crystal, system, theory, Si-Ge distance at the transition state (a bond that the reaction forms) [Å], H-Si distance at the transition state (a bond that the reaction forms) [Å], Si-H distance at the transition state (a bond that the reaction breaks) [Å], lower bound on the transition state's imaginary frequency [cm-1]
clean Ge(001)-2×1, "reaction SiH2Cl2(g) → SiHCl2* + H* (dissociative adsorption; SiHCl2 goes to the Ge atom and H to the Si atom) at the two atoms of one dimer (bare Ge and bare Si), 2.56 nm² cell", r2SCAN+rVV10, 2.96, 1.67, 1.63, 148